r2SCAN with HSE06 band edges gives Cu4SiP8 in I41/a a p-type limit of EF − EV of 0.19 eV and an n-type pinning energy below the conduction band minimum of 0.43 eV.
r2SCAN with HSE06 band edges gives CdBeS2 (cadmium beryllium sulfide) in Pna21 a p-type limit of EF − EV of -0.08 eV and an n-type pinning energy below the conduction band minimum of 0.45 eV.
r2SCAN with HSE06 band edges gives CdZnS2 in P-4m2 a p-type limit of EF − EV of -0.08 eV and an n-type pinning energy below the conduction band minimum of -0.44 eV.
r2SCAN with HSE06 band edges gives TiSn9O20 in C2/m (remark: only lower bounds) a p-type limit of EF − EV of 0.83 eV and an n-type pinning energy below the conduction band minimum of -1.54 eV.
r2SCAN+rVV10 with HSE06 band edges predicts that monoclinic InSe has a p-type limit of EF − EV of -0.28 eV and an n-type pinning energy below the conduction band minimum of -0.23 eV.
r2SCAN with HSE06 band edges predicts that CuBSeS in Cc has a p-type limit of EF − EV of -0.90 eV and an n-type pinning energy below the conduction band minimum of 1.72 eV.
r2SCAN+rVV10 with HSE06 band edges gives AgInGeTe4 in I-4 a p-type limit of EF − EV of 0.09 eV and an n-type pinning energy below the conduction band minimum of 0.33 eV.
r2SCAN with HSE06 band edges predicts that Na8Ga2O7 (sodium gallium oxide) in P21/c (remark: only lower bounds) has a p-type limit of EF − EV of 0.68 eV and an n-type pinning energy below the conduction band minimum of -0.28 eV.
r2SCAN+rVV10 with HSE06 band edges predicts that C16H13ClO2S in P-1 has a p-type limit of EF − EV of 1.10 eV.
r2SCAN with HSE06 band edges predicts that HfOS in P213 has a p-type limit of EF − EV of 0.51 eV and an n-type pinning energy below the conduction band minimum of 0.00 eV.
r2SCAN+rVV10 with HSE06 band edges gives TlBiS2 (thallium bismuth sulfide) in R-3m a p-type limit of EF − EV of -0.27 eV and an n-type pinning energy below the conduction band minimum of -0.16 eV.
r2SCAN with HSE06 band edges gives SrCa3Hf4O12 (strontium calcium hafnium oxide) in Pm a p-type limit of EF − EV of 1.36 eV and an n-type pinning energy below the conduction band minimum of 0.45 eV.